Task: estimate the LDA on r²SCAN+rVV10 geometries result for a vacuum-separated HfO2 (100) slab containing 6 cation planes and constructed from the antipolar orthorhombic structure (space group Pbca) (Miller indices referred to a 10.0 × 5.2 × 5.0 Å cell, 4 H2O adsorbed per 26 Å² surface cell on each side) (remark: not checked against measurements; some molecules are loosely bound and turn easily; sensitive to the arrangement of H).
Answer: magnitude of the difference between its faces' vacuum levels 0.01 eV

Task: estimate the PBEsol on r²SCAN+rVV10 geometries result for an unsupported 5-cation-layer ZrO2 (-111) slab cleaved from the monoclinic P21/c phase (3 NH3(ads) per side per cell, cell area 44 Å²) (remark: not checked against measurements; sensitive to the arrangement of H).
Answer: magnitude of the difference between its faces' vacuum levels 0.00 eV

Q: What does r²SCAN+rVV10 give for an unsupported 6-cation-layer Hf0.5Zr0.5O2 (010) slab cleaved from the monoclinic P21/c phase (2 H2O adsorbed on each side of the slab per 27 Å² cell, alternating Hf and Zr cation planes) (remark: not checked against measurements; sensitive to the arrangement of H)?
A: The magnitude of the difference between its faces' vacuum levels is 0.02 eV and the change in ionisation energy from the bare film (from the bulk band edge, mean of both faces) is -2.16 eV.